Calculations on N on O's site next to a vacancy of In in bixbyite In2O3 (Ia-3) (charge +4, C1 symmetry, local vibrational mode: the 5th highest of 6 found about its light atoms, mostly of atoms other than the defect's N) with r2SCAN (remark: its lab check passed, but had no case like this; further local modes may be missing) yield a harmonic wavenumber ν̃ of 737 1/cm, a harmonic wavenumber after ¹⁴N → ¹⁵N isotopic substitution at the defect N atom of 735 1/cm and a harmonic vibrational frequency with ¹⁸O substituted for ¹⁶O at an O site 1.30 Å from the defect N atom of 717 1/cm.
Calculations on N$_\text{O}$ in ZnGaInO$_{4}$ (P2/m, #10) (Ga and Zn ordered in rows, charge +4, C1 symmetry, local vibrational mode: the 2nd highest of 3 found about its light atoms, an asymmetric O-N-O stretch) with PBEsol at r2SCAN's lattice (remark: its lab check passed, but had no case like this; further local modes may be missing) yield a harmonic wavenumber ν̃ of 936 1/cm.
Calculations on a vacancy of Si next to interstitial H in 4H-SiC (P63mc) (4H polytype, charge -1, C3v symmetry, local vibrational mode: the 2nd highest of 3, a bend or wag of H across its bond to C, 2-fold degenerate) with RPBE at r2SCAN's lattice (remark: the ground state's spin is unsure) yield a harmonic wavenumber ν̃ of 1002 1/cm.
With PBEsol, we obtain for the band of the bend of SiH bonded to C and two Si (the 3rd highest in wavenumber of 3 such; one mode per cell) at the reacting site after the step Si2H6(g) → Si2H5* + H* (at the two atoms of one dimer (bare Si and bare C)) on bare silicon (001) surface with a 2×1 reconstruction (computational cell 2.4 nm² in area) (remark: the product may have lower forms) a band position (harmonic approximation) of 567 1/cm.
Calculations on a gain peak (mostly the O-H stretch of hydrogen-bonded OH bonded to Si; the higher in wavenumber of 2 such) in the infrared difference spectrum (after less before, reacting groups only, field normal to the surface, 20 cm-1 line width) of the step Hf-O-H* + SiCl4 → Hf-O-SiCl3* + HCl (earlier: HfCl4 binds at O-H and loses Cl as HCl, then H2O replaces the grafted group's Cl with OH, releasing HCl (three times)) on OH-terminated α-cristobalite SiO$_{2}$(101) with 4.9 single Si-OH groups per nm² (computational cell 1.6 nm² in area) with r2SCAN+rVV10 (remark: such values missed their lab check in r2SCAN+rVV10; the product may have lower forms) yield a band position (harmonic approximation) of 3481 1/cm.
Calculations on the band of the antisymmetric C-H stretch of CH3 bonded to Si (6 modes per cell) at the reacting site after the step Si-H* + SiMe3(NMe2) → Si-SiMe3* + HNMe2 on H-passivated Si$_{0.5}$Ge$_{0.5}$(100)-2×1 surface with one H atom per dimer atom (computational cell 1.2 nm² in area) with PBEsol (remark: one random arrangement of the alloy; the product may have lower forms) yield an intensity-weighted band center in the harmonic approximation of 3033 1/cm.
Calculations on the H$_\text{i}$-F$_\text{O}$ associate in alpha-Al$_{2}$O$_{3}$ (charge 0, C1 symmetry, local vibrational mode: the 2nd highest of 3) with RPBE at r2SCAN's lattice yield a harmonic frequency calculated in the 80-atom host supercell with one k-point of 1336 1/cm.
With r2SCAN, we obtain for the N$_\text{O}$-N$_\text{O}$ associate in cuprite (Cu$_{2}$O) (charge -1, D2d symmetry, local vibrational mode: the 2nd highest of 3, 2-fold degenerate) (remark: its lab check passed, but had no case like this; a nearby empty level may soften the modes too much) a harmonic wavenumber ν̃ of 698 1/cm, a harmonic vibrational wavenumber (fewer displacements, as in the comparison of functionals) of 701 1/cm and a harmonic LVM frequency (defect nitrogen pair as ¹⁵N¹⁵N instead of ¹⁴N¹⁴N) of 680 1/cm.
With r2SCAN+rVV10, we obtain for a loss peak (mostly the Ge-H stretch of GeH bonded to three Ge) in the infrared difference spectrum (after less before, reacting groups only, field normal to the surface, 20 cm-1 line width) of the step SiH3CH3(g) → SiH2CH3* + H* (at two bonded surface atoms (bare Ge and bare Ge)) on Ge(110) covered with hydrogen except at the reacting site (computational cell 1.4 nm² in area) (remark: the product may have lower forms) a band position (harmonic approximation) of 2016 1/cm.
With RPBE at r2SCAN's lattice, we obtain for C$_\text{O}$ in rutile SnO$_{2}$ (charge +2, C1 symmetry, local vibrational mode: the 3rd highest of 3, mainly a stretch of Sn-C) (remark: its lab check passed, but had no case like this; may lie within the host's longitudinal optical band) a harmonic wavenumber ν̃ of 769 1/cm.
Calculations on the O$_\text{i}$-H$_\text{i}$ associate in beta-Si$_{3}$N$_{4}$ (charge +1, C1 symmetry, local vibrational mode: the 2nd highest of 2, a bend or wag of H across its bond to O) with PBEsol at r2SCAN's lattice yield a harmonic wavenumber ν̃ of 1305 1/cm.
With ωB97X-D3(BJ), we obtain for gaseous Pt(CO)⁻ (doublet, anion of: carbonylplatinum) a harmonic frequency 1 of 4 (lowest to highest) of 253 1/cm, a harmonic frequency 2 of 4 (lowest to highest) of 255 1/cm, a harmonic frequency 3 of 4 (lowest to highest) of 560 1/cm and a harmonic frequency 4 of 4 (lowest to highest) of 2005 1/cm.
With PBEsol at r2SCAN's lattice, we obtain for the O$_\text{i}$-Si$_\text{Zr}$ associate in m-ZrO$_{2}$ (charge 0, at a 3-fold site of O, C1 symmetry, local vibrational mode: the highest of 2, mainly a stretch of O-O) (remark: its lab check passed, but had no case like this; the structure may be metastable in r2SCAN) a harmonic wavenumber ν̃ of 943 1/cm.
With ωB97X-D3(BJ), we obtain for gaseous IrHF⁺ (triplet, cation of: fluorohydridoiridium) a harmonic frequency 1 of 3 (lowest to highest) of 622 1/cm, a harmonic frequency 2 of 3 (lowest to highest) of 761 1/cm and a harmonic frequency 3 of 3 (lowest to highest) of 2432 1/cm.
With PBEsol at r2SCAN's lattice, we obtain for N on O's site next to Ta on Hf's site in HfZrO4 (Pc) (polar orthorhombic phase, Hf and Zr in alternate (001) planes, charge 0, at a 4-fold site of O, C1 symmetry, local vibrational mode: the only one) (remark: its lab check passed, but had no case like this; may lie within the host's longitudinal optical band) a harmonic wavenumber ν̃ of 774 1/cm.
With r2SCAN+rVV10, we obtain for the band of the umbrella of CH3 bonded to Si (mixed with the bend of CH bonded to three C; 2 modes per cell) at the reacting site after the step C-H* + SiMe3(NMe2) → C-SiMe3* + HNMe2 on diamond(111) with each topmost C atom bonded to one H atom (computational cell 0.9 nm² in area) (remark: the product may have lower forms) an intensity-weighted band center in the harmonic approximation of 1269 1/cm and a ν̃_harm with H replaced by ²H of 995 1/cm.
Calculations on the band of the bend of OH bonded to three Mg and Mo (the higher in wavenumber of 2 such; one mode per cell) at the reacting site after the step O-H* + MoO2Cl2 → O-MoO2Cl* + HCl on hydroxylated MgO(111), with 13.1 bridging OH per nm² (computational cell 0.9 nm² in area) with rev-vdW-DF2 (remark: such values missed their lab check in r2SCAN+rVV10; the product may have lower forms) yield a band position (harmonic approximation) of 830 1/cm.
With PBEsol at r2SCAN's lattice, we obtain for the H$_\text{i}$-In$_\text{Ga}$ associate in wurtzite GaN (P6$_{3}$mc, #186) (charge +1, Cs symmetry, local vibrational mode: the 2nd highest of 6, a bend or wag of H across its bond to N) a harmonic wavenumber ν̃ of 886 1/cm.
With ωB97X-D3(BJ), we obtain for gaseous HfFCl⁺ (doublet, cation of: chlorofluorohafnium) a harmonic frequency 1 of 3 (lowest to highest) of 143 1/cm, a harmonic frequency 2 of 3 (lowest to highest) of 459 1/cm and a harmonic frequency 3 of 3 (lowest to highest) of 738 1/cm.
Calculations on the band of the symmetric C-H stretch of CH3 bonded to Si (3 modes per cell) at the reacting site after the step O-H* + SiMe3(NMe2) → O-SiMe3* + HNMe2 on hydroxylated (001)-oriented monoclinic HfO$_{2}$ surface with 7.6 × 10¹⁴ bridging OH/cm² (computational cell 1.1 nm² in area) with rev-vdW-DF2 (remark: such values missed their lab check in r2SCAN+rVV10; the product may have lower forms) yield an intensity-weighted band center in the harmonic approximation of 2930 1/cm.
With r2SCAN, we obtain for B$_\text{Si}$ in HfSiO$_{4}$ (I4$_{1}$/amd, #141) (charge -1, D2d symmetry, local vibrational mode: the 3rd highest of 3, mostly of atoms other than the defect's B, in a phonon gap) (remark: its lab check passed, but had no case like this) a harmonic wavenumber ν̃ of 752 1/cm.
With PBEsol, we obtain for the band of the antisymmetric O-H stretch of hydrogen-bonded OH2 bonded to Zn (4 modes per cell) on hydroxylated wurtzite ZnO(10-10), with 3.0 terminal OH, 3.0 bridging OH and 3.0 H2O per nm² (1.3 nm² cell) (remark: such values missed their lab check in r2SCAN+rVV10) an intensity-weighted band center in the harmonic approximation of 2649 1/cm.